α-cristobalite silicon dioxide (space group P4_12_12, tetragonal) was studied in PBEsol (remark: doubtful: it includes the strain energy of another functional's geometry), where its heat of formation equals -2.86 eV/atom. Measurements on it find a formation enthalpy of -909.5 kJ/mol (α-cristobalite, 298 K).
tetragonal HfNbO4 (space group P-4m2, tetragonal) was studied in MACE-MPA-0 (machine-learned potential), where its heat of formation equals -3.06 eV/atom.
Within PET-OMat-S (machine-learned potential), hexagonal TaNbN2 (space group P-6, hexagonal) is found to have a heat of formation of -1.12 eV/atom.
L10 FeNi (space group P4/mmm, tetragonal) was studied in AM05, where its heat of formation equals -0.05 eV/atom.
rhombohedral CaMgS2 (space group R-3m, rhombohedral) was studied in PBE, where its heat of formation equals -1.77 eV/atom.
TiWSi4 (space group Cmmm) was studied in MACE-MPA-0 (machine-learned potential), where its heat of formation equals -0.42 eV/atom.
Within r2SCAN, tetragonal Re2AgIn (space group P4/mmm, tetragonal) is found to have a heat of formation of 0.86 eV/atom.
trigonal AlMoN2 (space group P-3m1, trigonal) was studied in revTPSS, where its heat of formation equals -0.76 eV/atom.
tetragonal LiLaW2Se8 (space group I-4, tetragonal) was studied in RPBE (remark: doubtful: it includes the strain energy of another functional's geometry), where its heat of formation equals -0.53 eV/atom.
A sheet of SbGaSe2Te was studied in MACE-MPA-0 (machine-learned potential), where its heat of formation equals -0.26 eV/atom.
Within PBEsol, AlAsO4 (space group P-421m) is found to have a heat of formation of -1.90 eV/atom. Measurements on AlAsO4 (P3121) find a formation enthalpy of -1431.1 kJ/mol, or -2.4721 eV/atom (298.15 K).
tetragonal PZT 50/50 (space group I4/m, tetragonal) was studied in r2SCAN (remark: doubtful: it includes the strain energy of another functional's geometry), where its heat of formation equals -2.65 eV/atom.
Within PBE, cubic Mg3V2Ga (space group Fd-3m, cubic) is found to have a heat of formation of 0.05 eV/atom.
Within PET-OMAD-S+D3(BJ) (machine-learned potential), In2GaAl3N6 (space group P3m1) is found to have a heat of formation of -0.68 eV/atom.
Within MACE-MPA-0 (machine-learned potential), monoclinic Y2InBN4 (space group Cm, monoclinic) is found to have a heat of formation of -0.79 eV/atom.
Within r²SCAN+rVV10, BiTaC2 (space group P3m1) (remark: doubtful: it includes the strain energy of another functional's geometry) is found to have a heat of formation of 0.69 eV/atom.
monoclinic NaLiC2 (space group C2/c, monoclinic) was studied in PBE, where its heat of formation equals 0.07 eV/atom.
Within PET-OMat-S (machine-learned potential), orthorhombic Ta2IrAl (space group Pmmm, orthorhombic) is found to have a heat of formation of -0.45 eV/atom.
Within rev-vdW-DF2, monoclinic HfPdSe4 (space group P2/m, monoclinic) is found to have a heat of formation of -0.77 eV/atom.
Within LDA, tetragonal HfZr3Se8 (space group I-42m, tetragonal) (remark: doubtful: it includes the strain energy of another functional's geometry) is found to have a heat of formation of -1.14 eV/atom.
Within PBEsol, CoCu3 (space group Cmmm) is found to have a heat of formation of 0.12 eV/atom.
Within PBE+D4, tetragonal CsAgO (space group I4/mmm, tetragonal) is found to have a heat of formation of -0.72 eV/atom.
Within PBEsol, rhombohedral Na2TaNbO6 (space group R-3, rhombohedral) is found to have a heat of formation of -2.64 eV/atom.
tetragonal Cu2AsF (space group P-4m2, tetragonal) was studied in SevenNet-0 (machine-learned potential) (remark: doubtful: it relaxed to a cell whose proportions differ from the given one's by over 8%), where its heat of formation equals -0.53 eV/atom.
orthorhombic Sn2GePb (space group I2_12_12_1, orthorhombic) was studied in PBEsol, where its heat of formation equals 0.13 eV/atom.
Within AM05, tetragonal Ag2PdSnO4 (space group I-4m2, tetragonal) is found to have a heat of formation of -0.56 eV/atom.
Within LDA, Si5GeN8 (space group Pm) (remark: doubtful: it includes the strain energy of another functional's geometry) is found to have a heat of formation of -1.31 eV/atom.
orthorhombic Al2SbPO8 (space group P222, orthorhombic) was studied in PBE+D3(BJ), where its heat of formation equals -1.94 eV/atom.
Within PET-OMat-S (machine-learned potential), 2H-silicon carbide is found to have a heat of formation of -0.26 eV/atom. Experimentally, SiC (β, cubic, F-43m) has a formation enthalpy of -65.3 kJ/mol, or -0.338 eV/atom (298 K).
trigonal Ca3SiS (space group P3m1, trigonal) was studied in r2SCAN, where its heat of formation equals -0.95 eV/atom.
Within r2SCAN, RuIrO4 (space group Cmmm) is found to have a heat of formation of -1.09 eV/atom.
trigonal Ga4Te3Se (space group P3m1, trigonal) was studied in PET-OMat-S+D3(BJ) (machine-learned potential), where its heat of formation equals -0.35 eV/atom.